DFT results

Q: What does PBEsol ΔSCF on r²SCAN+rVV10 geometries give for a surface Ni atom (bonded to H and 5 Si, and to Si of the adsorbate; 0.2 Å above the adsorbate-free surface's top heavy atom) beside reacted SiH3Cl (split into SiH3 (on Ni and Si) and Cl (on Si)) on clean (010) face of orthorhombic NiSi (Pnma, shortest axis b) (coverage 0.89 per nm²) (remark: its lab check passed, but had no case like this; the thin slab distorts; the surface is metastable, as it has a lower form; other products may be lower)?
A: The Ni 2p3/2 binding energy shift relative to the substrate peak is -0.50 eV.